Calculated properties

ordered SrHf₀.₅Zr₀.₅O₃ [P4/mmm] was studied in r2SCAN, where its cell volume per atom equals 14.1 Å^3/atom.
ordered MnS₀.₅Se₀.₅ [R-3m] was studied in PET-OMat-S (machine-learned potential), where its lowest optical phonon frequency at Γ (imaginary shown as negative) equals 111.4 cm^-1.